First-principles data

Task: estimate the PBEsol result for the Pd_Pt defect (10-fold site) in CaPt4Ga6 in P-6m2, No. 187 (1 in 12).
Answer: mean density of states in a window of roughly ±0.4 eV centred on EF 0.370 states/eV per atom

Task: estimate the PBEsol result for Ge6Si5C in Pm, No. 6.
Answer: mean density of states in a window of roughly ±0.4 eV centred on EF 0.082 states/eV per atom

Q: What does OFR2 give for La3Ti4O12 in Amm2?
A: The mean density of states in a window of roughly ±0.4 eV centred on EF is 0.251 states/eV per atom.

Task: estimate the HSE06 result for the (110) face of ordered SrMg0.5Zn0.5 in Fm-3m, No. 225 (5.6 Å film) (remark: doubtful: it includes the strain energy of another functional's geometry).
Answer: surface energy σ 0.46 J/m^2

Task: estimate the PBEsol result for the In_Sb defect (site 1 of 2) in Ca8BiSb5 in I-4, No. 82 (1 in 10).
Answer: mean density of states in a window of roughly ±0.4 eV centred on EF 0.340 states/eV per atom

Q: What does r2SCAN+rVV10 give for the Ti_Nb defect in ordered Ta0.75Nb0.25W in Pmmm, No. 47 (1 in 4)?
A: The mean density of states in a window of roughly ±0.4 eV centred on EF is 0.773 states/eV per atom.

Q: What does OFR2 give for CuInGa4O8 in F-43m?
A: The mean density of states in a window of roughly ±0.4 eV centred on EF is 0.463 states/eV per atom, the degree of spin polarisation around EF is -14.08 % and the maximum site-projected spin moment is 0.100 Bohr magnetons.

Task: estimate the LDA result for the B_C defect (site 2 of 2) in Y2C2Se in P-1, No. 2 (1 in 12) (remark: doubtful: it includes the strain energy of another functional's geometry).
Answer: substitution energy E_sub 0.41 eV